Negative charge carriers (e⁻) in Bi2In4S9 in P21/m was studied in r2SCAN+SOC, where its 900 K Seebeck coefficient when doped to 1e+18 carriers per cubic centimeter equals -654 uV/K, its 900 K Seebeck coefficient when doped to 1e+19 carriers per cubic centimeter equals -456 uV/K, its 900 K Seebeck coefficient when doped to 1e+20 carriers per cubic centimeter equals -258 uV/K and its 900 K Seebeck coefficient when doped to 1e+21 carriers per cubic centimeter equals -70 uV/K. Within DFT (r2SCAN), BaHfSi3O9 in P-6c2 (at 300 K) is found to have a lattice thermal conductivity κ_L of an individual 100 nm crystallite along the a axis of 1.6 W/(m·K), a b-axis lattice thermal conductivity of a single 100 nm grain of 1.6 W/(m·K) and a c-axis κ_ph within one 100 nm crystallite of 2.6 W/(m·K). Within DFT (r2SCAN), YNbO4 in P2/c is found to have a high-frequency dielectric constant ε_∞ of 4.55, an ionic dielectric constant of 12.0, a refractive index n of 2.13, a birefringence δ of 0.078, a sub-gap reflectivity R of 0.131 and an optical polarizability of 9.48 Å³ per formula unit. Positive charge carriers (holes) in antiperovskite Nd3InC was studied in r2SCAN+SOC (remark: The undoped crystal's own electrons and holes change the coefficient by 10 μV/K or more up to 10²¹ per cm³ at 300 K, up to 10²¹ at 600 K and up to 10²¹ at 900 K, and the second set's often at heavier doping and lower temperature too. Those values hang on the overlap, and on giving electrons and holes the same relaxation time. r2SCAN can close a real gap. In the DFT code and without spin-orbit coupling, HSE06 gives these bands no gap), where its 300 K Seebeck coefficient when doped to 1e+18 carriers per cubic centimeter equals 13 uV/K, its 300 K Seebeck coefficient when doped to 1e+19 carriers per cubic centimeter equals 14 uV/K, its 300 K Seebeck coefficient when doped to 1e+20 carriers per cubic centimeter equals 20 uV/K and its 300 K Seebeck coefficient when doped to 1e+21 carriers per cubic centimeter equals 45 uV/K. MgZnSnSe4 in I-4 (at 600 K) was studied in r2SCAN+rVV10, where its lattice thermal conductivity κ_L of an individual 100 nm crystallite along the a axis equals 1.5 W/(m·K), its b-axis lattice thermal conductivity of a single 100 nm grain equals 1.5 W/(m·K) and its c-axis κ_ph within one 100 nm crystallite equals 1.7 W/(m·K). Within HSE06+SOC, negative charge carriers (e⁻) in CdInSbSe in R3m is found to have a maximum power factor divided by relaxation time at room temperature of 0.85 ×10¹⁰ W/(m K² s), a maximum power factor divided by relaxation time at 600 K of 2.6 ×10¹⁰ W/(m K² s) and a maximum power factor divided by relaxation time at 900 K of 5.3 ×10¹⁰ W/(m K² s). Positive charge carriers (holes) in Ba3Ga2O6 in I4/mmm was studied in HSE06+SOC, where its 600 K Seebeck coefficient when doped to 1e+18 carriers per cubic centimeter equals 716 uV/K, its 600 K Seebeck coefficient when doped to 1e+19 carriers per cubic centimeter equals 518 uV/K, its 600 K Seebeck coefficient when doped to 1e+20 carriers per cubic centimeter equals 324 uV/K and its 600 K Seebeck coefficient when doped to 1e+21 carriers per cubic centimeter equals 156 uV/K. Within DFT (r2SCAN), NdZnSbO in P4/nmm is found to have an electron polaron coupling constant α of 0.603, an E_b (electron polaron) of 19 meV, an electron-polaron mass m_pol of 0.21 m_e and an average energy of the polar longitudinal-optic modes of 31 meV.